Computed values

1. AlGa2P2Sb (space group Imm2, No. 44): DFT (PBE) calculated smallest direct gap 0.678 eV